## InMnSe4Sn2 in P2/m
r2SCAN+rVV10 results
sizes of spin moments (with spin-orbit coupling, Mn): 4.42 μB

## Y2PdAg6 in C2/m
DFT (r2SCAN) results
permittivity at 633 nm (ε1): -5.9
permittivity at 633 nm (ε2): 13

## La2GaAl3 in Pmm2
DFT (r2SCAN) results
mean interband ε2 from 800 to 2500 nm: 16

## BaRh2Sb in R-3m
r2SCAN+rVV10 results
volume: 24.3 Å³/atom